First-principles data

Within transition-state theory on RPBE//r2SCAN+rVV10, the reaction O-H* + GaCl3 → O-GaCl2* + HCl (first ligand exchange) on hydroxylated rutile SnO2(110) with terminal OH at 4.7 nm⁻² and bridging OH at 4.7 nm⁻² (1.29 nm² simulation cell) (remark: r2SCAN+rVV10 missed its lab check on barriers; a lower path may exist; sensitive to the slab's thickness) is found to have a decadic logarithm of the rate per available site in 1/s, from the gas phase over the barrier, at 1 Torr and 400 °C of -3.2.
Within HSE06-D3(BJ)//r2SCAN+rVV10, the reaction O-H* + InCl3 → O-InCl2* + HCl (first ligand exchange) on bixbyite In2O3(111) with a bridging hydroxyl coverage of 3.4 OH/nm² (1.78 nm² simulation cell) (remark: not checked against measurements) is found to have an energy of adsorption before reaction, with negative values for bound states of -2.81 eV, a reaction energy ΔE, separated reactants → separated products of -0.57 eV, a ΔE_rxn from the separated reactants to the separated products, at the most favourable site found of -0.93 eV, a pre-desorption reaction energy, from separated reactants to adsorbed products of -1.06 eV and a desorption energy of the volatile product of 0.49 eV.
Within RPBE//rev-vdW-DF2, HI adsorbed on Rh(111) precovered with 6.0 Cl per nm² (1.01 nm² cell) (remark: the same calculation in rev-vdW-DF2 missed its lab check on clean surfaces; an adsorbed state may be short-lived) is found to have a ΔΔE_ads vs. clean surface (positive = weaker binding) of 0.14 eV.
the loss of one Cl atom from adsorbed RuCl4 to the Al/Ru-terminated RuAl(110) surface, leaving RuCl3* and Cl* was studied in RPBE//rev-vdW-DF2 (remark: this method puts whole depositions too far uphill), where its energy of reaction with all species adsorbed separately equals 0.44 eV.